Computed values

## D019 MoCo3, (10-10) face, 8.8 Å slab
PET-OMat-S (machine-learned potential) results
specific surface energy: 2.82 J/m²

## tetragonal Ca2 O6 Ru1 Zr1 (#87)
PBE results
remark: doubtful: it includes the strain energy of another functional's geometry
ΔEf: -2.53 eV/atom